rev-vdW-DF2 gives clean TaC(100) with adsorbed TiCl4 (0.78 intact molecules per nm²) a shortest Ti-C bond length between adsorbate and surface of 1.99 Å.